Calculated properties

Calculations on Ti₂VPt [#40] with r2SCAN meta-GGA yield a density of states within about 0.2 eV of the Fermi energy of 0.805 states/eV per atom.
With r2SCAN meta-GGA, we obtain for AlGa₂ [#139] (on the lattice of InGa2) a density of states within about 0.2 eV of the Fermi energy of 0.400 states/eV per atom.
Calculations on MnFe₂Co [#139] with HISS (remark: doubtful: it relaxed to a cell whose proportions differ from the given one's by over 8%) yield a density of states within about 0.2 eV of the Fermi energy of 0.312 states/eV per atom, a spin polarization P close to the Fermi level of -28.94 % and a highest spin magnetic moment among all atomic sites of 4.102 μ_B.
With DFT-LDA, we obtain for GeSi₂ [#180] a density of states within about 0.2 eV of the Fermi energy of 0.370 states/eV per atom.
With HSE06 hybrid DFT, we obtain for LiCa2RuO6 [I4/m] a density of states within about 0.2 eV of the Fermi energy of 0.227 states/eV per atom, a spin polarization P close to the Fermi level of 100 % and a highest spin magnetic moment among all atomic sites of 0.662 μ_B.
With TM, we obtain for La₂PdZnSb₂O₂ [#115] a density of states within about 0.2 eV of the Fermi energy of 0.294 states/eV per atom.
With r2SCAN meta-GGA, we obtain for Ti₃MoAl₂ [#123] a density of states within about 0.2 eV of the Fermi energy of 0.613 states/eV per atom.
Calculations on Mn₂MoS₂Se₄ [#156] with DFT-LDA yield a density of states within about 0.2 eV of the Fermi energy of 0.514 states/eV per atom, a spin polarization P close to the Fermi level of 69.62 % and a highest spin magnetic moment among all atomic sites of 1.298 μ_B.
With SCAN+rVV10, we obtain for NiGaO₃ [#194] a density of states within about 0.2 eV of the Fermi energy of 0.253 states/eV per atom, a spin polarization P close to the Fermi level of 100 % and a highest spin magnetic moment among all atomic sites of 1.103 μ_B.
Calculations on HfZr₄Ag [#123] with rMS-RPBEl yield a density of states within about 0.2 eV of the Fermi energy of 1.105 states/eV per atom.
With vdW-DF-C09, we obtain for Sr₂PtPdPb₄ [#38] a density of states within about 0.2 eV of the Fermi energy of 0.401 states/eV per atom.
With r2SCAN meta-GGA, we obtain for Mg2Sc2Li [I4/mmm] (remark: doubtful: the average over energy may be far from the value at the Fermi level itself, and can even change the other way) a density of states within about 0.2 eV of the Fermi energy of 0.877 states/eV per atom.
With DFT-LDA, we obtain for B1 InAs (at 2 GPa) a density of states within about 0.2 eV of the Fermi energy of 0.523 states/eV per atom and a ⟨v_F⟩ of 9.035 10⁵ m/s.
With DFT (PBEsol), we obtain for TiNb₂Si₂C₅ [#156] a density of states within about 0.2 eV of the Fermi energy of 0.405 states/eV per atom.
Calculations on TaRh₂ [#71] with LAK yield a density of states within about 0.2 eV of the Fermi energy of 0.905 states/eV per atom and a ⟨v_F⟩ of 3.413 10⁵ m/s.
Calculations on VPt₄Si₅ [#156] (+0.8% biaxial strain in the (0001) plane) with HSE06 hybrid DFT yield a density of states within about 0.2 eV of the Fermi energy of 0.244 states/eV per atom, an E(ε) − E(0) of 2.080 meV atom⁻¹ and an average of the two in-plane principal stresses (tension taken as positive) of 2.607 GPa.
With HSE06 hybrid DFT, we obtain for Zr₂B₃ [#63] (+1% uniaxial strain along [001]) a density of states within about 0.2 eV of the Fermi energy of 0.258 states/eV per atom, an E(ε) − E(0) of 1.712 meV atom⁻¹ and a σ (uniaxial, tension positive) of 4.875 GPa.
With r2SCAN+rVV10, we obtain for TiAlMo₅ [#42] a density of states within about 0.2 eV of the Fermi energy of 0.667 states/eV per atom.
With r2SCAN meta-GGA, we obtain for Pd₂Cu₃In₂ [#12] (on the lattice of Pd2Au3In2) a density of states within about 0.2 eV of the Fermi energy of 0.314 states/eV per atom.
Calculations on Nb2Cu5Al [Pmmm] (on the lattice of Nb2Ru5Al) with r2SCAN meta-GGA yield a density of states within about 0.2 eV of the Fermi energy of 1.066 states/eV per atom.
Calculations on CaTeSe₂ [#99] (on the lattice of BaTeSe2) with DFT (PBEsol) (remark: doubtful: the k-mesh, or the interpolation on it, may be too coarse) yield a density of states within about 0.2 eV of the Fermi energy of 0.013 states/eV per atom.
Calculations on HfNi4S4 [I-42m] with WC yield a density of states within about 0.2 eV of the Fermi energy of 0.850 states/eV per atom.
With r2SCAN+SOC, we obtain for Au₂CuIn [#139] a density of states within about 0.2 eV of the Fermi energy of 0.273 states/eV per atom and a ⟨v_F⟩ of 13.32 10⁵ m/s.
Calculations on HgAg₅Zn₂ [#139] with r2SCAN-L (remark: doubtful: the k-mesh, or the interpolation on it, may be too coarse) yield a density of states within about 0.2 eV of the Fermi energy of 0.287 states/eV per atom.